Simulation summary

Q: What does EAM (force field) give for Co2NiCu5 (space group C2/m)?
A: The atomic volume is 12 Å3/atom.

Q: What does GGA-PBEsol give for C54 Ge<sub>2</sub>Ti (space group Fddd) (+1% biaxial strain in the (010) plane)?
A: The density of states N(E) averaged over approximately E<sub>F</sub> ± 0.2 eV is 0.370 states/eV per atom, the elastic strain energy is 3.449 meV atom⁻¹ and the direction-averaged in-plane stress σ<sub>ip</sub> (positive for tension) is 3.490 GPa.

Task: estimate the r²SCAN+D3(BJ) result for triclinic C<sub>20</sub>H<sub>12</sub>N<sub>4</sub>NiS<sub>8</sub> (space group P-1) (at 4 GPa).
Answer: density of states N(E) averaged over approximately E<sub>F</sub> ± 0.4 eV 0.090 states/eV per atom, spin polarization near the Fermi level -11.93 % and largest atomic spin magnetic moment 0.234 μ_B

Task: estimate the r²SCAN result for orthorhombic MnPd<sub>2</sub> (space group Pnma) (remark: not the ground state).
Answer: total magnetic moment per atom 1.6 μ_B/atom

Q: What does GAM give for tetragonal FeIn<sub>3</sub>Ir<sub>4</sub> (space group P4/mmm) (+2.4% biaxial strain in the (001) plane) (remark: doubtful: it relaxed to a cell whose proportions differ from the given one's by over 8%)?
A: The atomic volume is 17 Å3/atom.

Task: estimate the GGA-PBEsol result for monoclinic Co<sub>3</sub>FeSi<sub>2</sub> (space group C2/m).
Answer: shortest Co–neighbor distance in the first coordination shell 2.250 Å and longest Co–neighbour distance in the first coordination sphere 2.825 Å

Q: What does SevenNet-l3i5 (machine-learned potential) give for CaLaCd (space group I4mm) (remark: doubtful: it relaxed to a cell whose proportions differ from the given one's by over 8%)?
A: The formation energy is -0.2 eV per atom.

Q: What does GGA-PBEsol give for trigonal ordered Hf<sub>0.5</sub>Zr<sub>0.5</sub>SiC<sub>2</sub> (space group P3m1)?
A: The atomic volume is 13 Å3/atom.

Q: What does GGA-PBEsol give for cubic BaLiO<sub>6</sub>RuSr (space group F-43m)?
A: The density of states N(E) averaged over approximately E<sub>F</sub> ± 0.2 eV is 0.530 states/eV per atom.

Task: estimate the HLE17 result for monoclinic AuSb<sub>3</sub>Sn<sub>2</sub> (space group Cc).
Answer: computed bandgap 0.0 eV

Q: What does HSE give for triclinic HgSe<sub>6</sub>Zn<sub>5</sub> (space group P1)?
A: The absorption edge at α = 10 μm⁻¹ is 2.835 eV, the power reflection coefficient at 589 nm is 27.92 %, the n at 589 nm is 3.232, the Im(ñ) at 589 nm is 0.163, the n at 193 nm is 2.063 and the Im(ñ) at 193 nm is 2.196.

Q: What does r²SCAN give for monoclinic CdMnSe<sub>2</sub> (space group Cm)?
A: The atomic volume is 27 Å3/atom.

Q: What does HSE give for monoclinic Ag<sub>2</sub>AsS<sub>4</sub>Sc (space group P2/m)?
A: The formation energy is -0.7 eV per atom.

Task: estimate the HSE result for TiNi2Al (space group P4/mmm).
Answer: atomic volume 13 Å3/atom

Task: estimate the GGA-PBEsol result for tetragonal MnNb<sub>5</sub>Pt<sub>4</sub> (space group P4/mmm).
Answer: compression modulus 246 GPa

Q: What does MACE-MPA-0 (machine-learned potential) give for La4GePTe2 (space group Imma) (Imma order with 46% unlike pairs)?
A: The ΔE relative to the P2/m configuration is 3.648 meV atom⁻¹.

Task: estimate the r²SCAN+D3(BJ) result for rhombohedral MgPSe<sub>3</sub> (space group R-3).
Answer: orientationally averaged effective hole mass (harmonic average) 0.853 mₑ

Task: estimate the MACE-MPA-0 (machine-learned potential) result for orthorhombic ordered Ta<sub>0.5</sub>Nb<sub>0.5</sub>Pd<sub>2</sub> (space group Cmmm) (+1% biaxial strain in the (001) plane).
Answer: elastic strain energy 4.359 meV atom⁻¹ and direction-averaged in-plane stress σ<sub>ip</sub> (positive for tension) 4.184 GPa

Task: estimate the HSE result for orthorhombic Ag<sub>2</sub>Ni<sub>3</sub>Rh (space group Amm2).
Answer: computed bandgap 0.0 eV

Q: What does GGA-PBEsol give for orthorhombic ordered CrTa<sub>0.5</sub>Nb<sub>0.5</sub>C<sub>2</sub> (space group Imma) (Imma order with 62% unlike pairs) (remark: not the ground state)?
A: The compression modulus is 272 GPa.

Task: estimate the HSE result for monoclinic Co<sub>4</sub>CuNiPt<sub>4</sub> (space group Cm).
Answer: density of states N(E) averaged over approximately E<sub>F</sub> ± 0.2 eV 0.339 states/eV per atom, spin polarization near the Fermi level -20.39 % and largest atomic spin magnetic moment 2.306 μ_B

Q: What does HSE give for rhombohedral Ni<sub>2</sub>O<sub>6</sub>ScTa (space group R3)?
A: The computed direct gap E<sub>g</sub>,dir is 4.803 eV, the Hill shear modulus is 86.54 GPa, the E<sub>VRH</sub> is 225.6 GPa, the C11 is 310.3 GPa, the C12 is 142.2 GPa and the C13 is 132.8 GPa.

Q: What does HSE give for tetragonal Cd<sub>2</sub>O<sub>8</sub>STe (space group P-4m2) (on the lattice of Mg2TeSO8)?
A: The computed bandgap is 5.1 eV.

Q: What does PBEsol0 give for monoclinic ordered Cd<sub>0.25</sub>Zn<sub>0.75</sub>Se<sub>0.125</sub>S<sub>0.125</sub>Te<sub>0.75</sub> (space group Cm)?
A: The computed bandgap is 2.2 eV.